Computed values

| crystal | symmetry | system | functional | remark | result |
|---|---|---|---|---|---|
| RuAlTi | Pmma | superlattice period 2 + 2 | PBEsol | - | mean bond length at the Ru site for 12-fold coordination 2.706 Å |
| CuRuAl2 | P4/mmm | 3 + 3 superlattice | r2SCAN | - | volume 13.1 Å³/atom |
| AlNiCoTa | P3m1 | superlattice period 3 + 3 | r2SCAN | - | volume 13.1 Å³/atom |
| B₂SbP | Pmc2₁ | - | r2SCAN | - | conduction-band effective mass 0.27 m_e |
| LaZr2Si | Cmcm | - | PET-MAD-S 1.6 (machine-learned potential) | - | volume 24.7 Å³/atom |
| TiSeHBr | R3m | - | DD-r2SCANH | - | theoretical E_gap 1.93 eV |
| Pt₃Al₃Co₂Rh₄ | Cmmm | superlattice period 1 + 1 | PBEsol | - | theoretical E_gap 0.00 eV |
| CaBiSbO4 | Cm | 1 + 1 superlattice | HSE06 | - | theoretical E_gap 2.94 eV |
| PtPdSi | P4/nmm | superlattice period 1 + 1 | PBEsol | - | E_f -0.72 eV/atom |
| CoIr₂Mn | P4/mmm | - | r2SCAN+rVV10 | doubtful | E_f -0.17 eV/atom |
| NbTaSe₂S₂ | Pm | superlattice period 2 + 2 | PBEsol+DMFT | - | max. long-lived d moment (PM state) 0.167 μ_B; maximum instantaneous local moment of a d shell 1.693 μ_B; quasiparticle mass enhancement 1/Z 1.067 |
| SiGeO₄ | I-4 | superlattice period 1 + 1 | r2SCANh | - | theoretical E_gap 6.50 eV |
| In2O | - | sheet | r2SCAN+D3(BJ) | doubtful | work function Φ 4.16 eV |
| GaAlTa₆ | Amm2 | superlattice period 1 + 1 | PBEsol | - | theoretical E_gap 0.00 eV |
| Sc₂SeSF₂ | Pmm2 | superlattice period 3 + 3 | HSE06 | - | mean bond length at the Se site for 13-fold coordination 2.971 Å |
| GaAlNb₂ | P2/c | superlattice period 2 + 2 | r2SCAN | - | E_f -0.35 eV/atom |